DFT results

1. In3GaNAs3 (P3m1): HSE06 hybrid DFT calculated band-gap energy 0.0 eV
2. AgSbO₃ (silver antimonate) (C2/m): GW (G₀W₀@HSE06) calculated band-gap energy 2.3 eV; vs observed: AgSbO3 (phase not stated): band gap = 2.3 eV
3. NaBO₂ (sodium metaborate) (Cmc2₁), [010] axis strained uniaxially by +3%: HSE06 hybrid DFT maximum distance from Na to its first-shell neighbors 2.389 Å, ⟨ε⊥⟩ -1.780 %
4. Al₃NPAs (Imm2): HSE06 hybrid DFT calculated direct band gap 1.213 eV